Calculations on Si(001) + 1 B + 4 Cl (structure 346267) with PBEsol yield a total energy change from the initial state of -0.30 eV.